DFT results

r2SCAN ΔSCF on r2SCAN+rVV10 geometries run on bare RuAl(110), surface Ru atom (bonded to H, 6 Al and 4 Ru, and to P of the adsorbate; 0.1 Å above the adsorbate-free surface's top heavy atom; one of 2 alike) beside reacted PH3 (split into HP (on Ru) and 2 × H (on Ru)), coverage 1.00 per nm² (remark: its lab check passed, but had no case like this; other products may be lower) finished: core-level Ru 3d5/2 binding-energy shift (relative to the substrate's own line) = 0.56 eV, initial-state part of the Ru 3d5/2 shift (relative to the substrate's own line) = 0.48 eV, final-state (screening) part of the Ru 3d5/2 shift (relative to the substrate's own line) = 0.08 eV